First-principles data

r²SCAN predicts that β-PtO2 (Pnnm) (temperature: 600, doping: 21) has a Nv*K* (n-type, n = 10²¹ cm⁻³, T = 600 K) of 5.9, an n-type power factor anisotropy at 600 K (best-axis peak over worst-axis value at the same doping) of 1.1, a Nv*K* (p = 10²¹ cm⁻³, T = 600 K) of 4.4 and a p-type PF_best/PF_worst at 600 K and the optimal doping for the best axis of 2.1.